Calculated properties

r2SCAN molecular dynamics predicts that one impact of a neutral 25 eV Ar atom on Cl-dosed clean W(110), 7.1 Cl atoms/nm² (incident along the normal, on a line that passes 1.48 Å from Cl 1.9 Å above the top and 0.57 Å from W at the top, slab at 0 K) (remark: one trajectory, not a mean) has a kinetic energy of the retained atoms at the end of the 253 fs run of 6.63 eV, a ΔE_pot(t_end = 253 fs) of 9.38 eV and an energy lost to the surrounding solid (modeled as damping) by the end of the simulation at 253 fs of 2.81 eV. r2SCAN molecular dynamics gives one impact of a neutral 50 eV Kr atom on clean (-111) surface of monoclinic HfO2 (incident along the normal, aimed at a point 0.1 Å from the highest Hf atom, on a line that passes 1.69 Å from O at the top and 0.10 Å from Hf 0.9 Å below the top, slab at 0 K) (remark: one trajectory, not a mean) a kinetic energy of the retained atoms at the end of the 467 fs run of 11.64 eV, a ΔE_pot(t_end = 467 fs) of 14.88 eV and an energy lost to the surrounding solid (modeled as damping) by the end of the simulation at 467 fs of 14.98 eV. r2SCAN molecular dynamics gives one impact of a neutral 35 eV Ar atom on pristine Ru(0001) (incident along the normal, aimed at a point 0.1 Å from the highest Ru atom, on a line that passes 0.10 Å from Ru at the top and 1.48 Å from Ru 2.0 Å below the top, slab at 0 K) (remark: one trajectory, not a mean) a kinetic energy of the retained atoms at the end of the 662 fs run of 3.81 eV, a ΔE_pot(t_end = 662 fs) of 8.69 eV and an energy lost to the surrounding solid (modeled as damping) by the end of the simulation at 662 fs of 13.36 eV. r2SCAN molecular dynamics predicts that one impact of a neutral 25 eV Kr atom on Si(100)-(2×1), with one H on each dimer atom (incident along the normal, on a line that passes 1.92 Å from Si 1.2 Å below the top and 0.14 Å from Si 2.5 Å below the top, slab at 0 K) (remark: the slab is thin for this impact; one trajectory, not a mean) has a kinetic energy of the retained atoms at the end of the 567 fs run of 3.25 eV, a ΔE_pot(t_end = 567 fs) of 14.37 eV and an energy lost to the surrounding solid (modeled as damping) by the end of the simulation at 567 fs of 7.34 eV.